DFT results

According to DFT (PBEsol), rhombohedral Zr<sub>15</sub>WO<sub>9</sub>N<sub>16</sub> (R3) has a shear modulus of 93 GPa and a Young's modulus of 242 GPa.
According to r2SCAN meta-GGA, an isolated As impurity in rhombohedral CoNi<sub>3</sub>Si<sub>4</sub> (R3) has a heat of solution of As of 1.46 eV, a heat of solution of As at saturation of 1.63 eV, a change of volume by one atom of As of 5.3 Å³ and an excess of the heat at saturation over that from the element of 0.17 eV.
At the r2SCAN meta-GGA level, orthorhombic Co<sub>3</sub>AuGa<sub>2</sub> (Pmma) shows a formation energy of 0.00 eV/atom.
At the a learned potential, on slabs that it relaxed and DFT didn't level, La2Ta2O7Br2 (C2/m) shows a mean surface energy of the equilibrium shape, from slabs that a learned potential relaxed and DFT didn't of 0.53 J/m², a share of the equilibrium shape on its main form of face, from slabs that a learned potential relaxed and DFT didn't of 40 %, a flatness of the equilibrium shape, from slabs that a learned potential relaxed and DFT didn't of 1.08, an elongation of the equilibrium shape, from slabs that a learned potential relaxed and DFT didn't of 1.62 and a sphericity of the equilibrium shape, from slabs that a learned potential relaxed and DFT didn't of 0.80.
According to r2SCAN meta-GGA, GeSi3O (P3) has an electronic permittivity by r2SCAN of 9.32.
At the r2SCAN meta-GGA level, tetragonal Rb<sub>2</sub>CaO<sub>2</sub> (I-42d) shows a volume of 20.7 Å³/atom.
According to r2SCAN meta-GGA, tetragonal Nd<sub>2</sub>MgPd<sub>2</sub> (P4/mbm) has a shear modulus of 25 GPa and a Young's modulus of 66 GPa.
At the the study of a defect in HSE06 (with r2SCAN's lattice and size correction) level, an interstitial H atom in orthorhombic bismuth pyrotitanate (Ima2) shows an interstitial hydrogen's donor level below the conduction-band bottom, by HSE06 of 0.54 eV, a defect's acceptor level by HSE06, above the valence-band top of 3.27 eV, a defect's deepest level by HSE06, from the nearer band edge of 0.54 eV and a formation energy of interstitial H⁺ at the valence-band top, from H2 gas, by HSE06 of -1.83 eV.
At the r2SCAN+rVV10 level, trigonal PdTeS (P3m1) shows a volume of 20.4 Å³/atom.
According to r2SCAN+rVV10, tetragonal NaLi<sub>3</sub>TiO<sub>4</sub> (I4<sub>1</sub>/a) has a density of 2.64 g/cm³, an energy above competing phases of 3 meV/atom and a cohesive energy of 5.02 eV/atom.
At the r2SCAN meta-GGA level, the (0001) surface of V6Cd3C4 (P-31m) shows a surface energy of 0.54 J/m2.
According to HSE06 hybrid DFT, Ba3TiO5 (P4/ncc) has a volume of 18.1 Å³/atom.
At the r2SCAN meta-GGA level, hexagonal MgWN<sub>2</sub> (P-6m2) shows a density of 10.07 g/cm³, an energy above competing phases of 21 meV/atom and a cohesive energy of 5.87 eV/atom.
According to r2SCAN meta-GGA, a neutral O vacancy in Ba2MoO5 (Pna21) (O-rich) has a formation energy of 4.23 eV.
According to r2SCAN meta-GGA, magnesium oxide has a hole self-trapping energy of 0.33 eV, a depth of the self-trapped hole's level of 1.12 eV and a depth of the level of a hole self-trapped on O of 1.12 eV.
At the r2SCAN meta-GGA level, monoclinic Cu<sub>2</sub>Ti<sub>6</sub>O<sub>13</sub> (C2/m) shows a calculated band gap of 1.36 eV.
According to r2SCAN meta-GGA, BaSr3Mn2Ti2O12 (Pmmm) has an energy above competing phases of 32 meV/atom.
At the r2SCAN meta-GGA level, the (010) surface of Nd4SnBiON (Pmn21) (remark: on (010), N next to Nd, H to N and Nd) shows a barrier to splitting adsorbed NH3 in r2SCAN of 0.63 eV and a transition-state energy for splitting NH3 in r2SCAN of -0.35 eV.
At the r2SCAN meta-GGA level, TaAsO4 (I-4) shows a volume of 14.8 Å³/atom.
According to r2SCAN meta-GGA, tetragonal Hf<sub>6</sub>Os<sub>4</sub>Au<sub>3</sub> (I4/mmm) has a net magnetic moment of 0.00 μB/atom.
At the r2SCAN+rVV10 level, trigonal CsCu<sub>7</sub>Sn<sub>8</sub> (P-3m1) shows a shear modulus of 25 GPa and a Young's modulus of 66 GPa.
At the r2SCAN+rVV10 level, orthorhombic CrSn<sub>2</sub>O<sub>4</sub>(PO<sub>4</sub>)<sub>2</sub> (Pbcn) shows a volume of 13.7 Å³/atom.
According to r2SCAN meta-GGA, the (310) facet of cubic CuAu<sub>3</sub> (I-43m) has a work function of 4.98 eV.
At the r2SCAN+rVV10 level, orthorhombic BBO (Pbcn) shows a formation energy of -2.92 eV/atom.
At the r2SCAN meta-GGA level, tetragonal Th<sub>3</sub>Au<sub>4</sub>Sn<sub>4</sub> (I-42m) shows a bulk modulus of 73 GPa.
According to r2SCAN meta-GGA, rhombohedral Ta<sub>3</sub>Au<sub>2</sub>C<sub>2</sub> (R-3m) has a density of 16.12 g/cm³, an energy above competing phases of 5 meV/atom, a cohesive energy of 7.02 eV/atom and a states at Fermi level of 0.37 per eV per atom.
According to r2SCAN meta-GGA, rhombohedral tricalcium tungstate (R3) has a net magnetic moment of 0.00 μB/atom.
At the r2SCAN meta-GGA level, hexagonal ScNiAs (P-62m) shows a formation energy of -1.05 eV/atom.
At the r2SCAN+U level, rhombohedral Ac<sub>4</sub>FeAl<sub>3</sub>O<sub>12</sub> (R-3m) shows a volume of 11.8 Å³/atom.
At the RPBE level, the (001) facet of tetragonal Pd<sub>2</sub>Cu<sub>10</sub>AgAu<sub>11</sub> (P4/mmm) shows an adsorption energy of O by RPBE of 2.72 eV, an adsorption energy of OOH by RPBE of 4.32 eV and an adsorption energy of O less that of OOH by RPBE of -1.60 eV.
According to the study of adsorption in BEEF-vdW (on RPBE's structures), the (-211) facet of triclinic Nb<sub>8</sub>O<sub>9</sub>N<sub>7</sub> (P1) has a spread of the adsorption energy of CO over BEEF-vdW's ensemble of 0.21 eV.
According to r2SCAN meta-GGA, the (013) facet of orthorhombic TiMoN<sub>2</sub> (Pmm2) has a surface energy of 2.82 J/m2.